DFT results

optB86b-vdW on r2SCAN geometries predicts that Na diffusion by exchange with a vacancy in Ni₂Al₃ (#164) (Ni-site substitutional–vacancy pair, vacancy also on the Ni site) (remark: not checked against measurements; an upper bound; activation energies built on it missed their lab check) has a migration barrier (within the (001) plane) of 2.38 eV, a upper bound on the migration barrier (in all three dimensions) of 3.15 eV and a top of the highest hop in which the guest moves (above the lowest guest-vacancy pair) of 1.67 eV.

r²SCAN gives Cu diffusion by exchange with a vacancy in niobium disilicide (NbSi₂) (#180) (Nb-site substitutional–vacancy pair, vacancy also on the Nb site) (remark: not checked against measurements; an upper bound; activation energies built on it missed their lab check) a migration barrier (in all three dimensions) of 4.49 eV and a top of the highest hop in which the guest moves (above the lowest guest-vacancy pair) of 3.85 eV.

optB86b-vdW on r2SCAN geometries gives Li migration by the vacancy mechanism in Hf (P63/mmc) (on Hf's site, paired with a vacancy of Hf) (remark: not checked against measurements) a migration barrier (within the (001) plane) of 0.84 eV, a upper bound on the migration barrier (in all three dimensions) of 0.94 eV, a top of the highest hop in which the guest moves (above the lowest guest-vacancy pair) of 0.61 eV and a solute-vacancy binding energy (positive if they attract) of 0.01 eV.

RPBE on r2SCAN geometries predicts that Si migration by the vacancy mechanism in Ru2Al3 (I4/mmm) (on Al's site, paired with a vacancy of Al) (remark: not checked against measurements; activation energies built on it missed their lab check) has a migration barrier (within the (001) plane) of 1.20 eV, a upper bound on the migration barrier (in all three dimensions) of 3.14 eV and a top of the highest hop in which the guest moves (above the lowest guest-vacancy pair) of 1.20 eV.

HSE06 gives diffusion of interstitial Al in zinc-blende indium phosphide (#216) (path: the lowest for long-range travel, charge +1) a migration barrier of 0.89 eV.

RPBE on r2SCAN geometries predicts that Si diffusion by exchange with a vacancy in molybdenum phosphide (MoP) (#187) (Mo-site substitutional–vacancy pair, vacancy also on the Mo site) (remark: not checked against measurements; a structure wasn't relaxed in its final electronic state; activation energies built on it missed their lab check) has a migration barrier (within the (001) plane) of 3.37 eV, a upper bound on the migration barrier (in all three dimensions) of 4.23 eV and a top of the highest hop in which the guest moves (above the lowest guest-vacancy pair) of 3.37 eV.

RPBE on r2SCAN geometries predicts that Bi diffusion by exchange with a vacancy in hafnium nitride (HfN) (#225) (Hf-site substitutional–vacancy pair, vacancy also on the Hf site) (remark: not checked against measurements; activation energies built on it missed their lab check) has a migration barrier (in all three dimensions) of 4.17 eV and a top of the highest hop in which the guest moves (above the lowest guest-vacancy pair) of 1.73 eV.

PBEsol predicts that diffusion of interstitial Pd in B1 magnesium oxide (path: the lowest for long-range travel, charge 0) (remark: not checked against measurements) has a migration barrier of 0.39 eV, a migration volume (positive if pressure raises the barrier) of 0.4 Å³, a slope of the migration barrier with tensile biaxial strain in the (001) plane (minimum over orientations) of -36 meV/%, a slope of the migration barrier with tensile biaxial strain in the (001) plane (maximum over orientations) of 56 meV/%, a slope of the migration barrier with tensile strain under uniaxial stress along [110] (minimum over orientations) of -29 meV/% and a slope of the migration barrier with tensile strain under uniaxial stress along [110] (maximum over orientations) of 46 meV/%.